{"formula": "diffusion of zirconium in bulk iridium", "xc": "GGA-PBEsol", "remark": "the same calculation in r2SCAN missed its lab check", "relative energy of substitutional Zr, referenced to the most stable Zr state there [eV]": 0.00, "ΔE(Zr_Ir–V_Ir) vs. the lowest-energy Zr configuration there [eV]": 1.74}
{"formula": "Zr grain-boundary diffusion in the Σ = 11 (113)[1-10] symmetric tilt GB of FCC Rh", "xc": "r²SCAN", "remark": "this method missed its lab check", "relative energy of substitutional Zr, referenced to the most stable Zr state there [eV]": 0.00, "ΔE(Zr_Rh–V_Rh) vs. the lowest-energy Zr configuration there [eV]": 0.78}
{"formula": "intergranular zirconium diffusion along the Σ3(111)[1-10] symmetrical tilt boundary in fcc aluminum", "xc": "r²SCAN", "remark": "this method missed its lab check", "relative energy of substitutional Zr, referenced to the most stable Zr state there [eV]": 0.00, "ΔE(Zr_Al–V_Al) vs. the lowest-energy Zr configuration there [eV]": 0.47}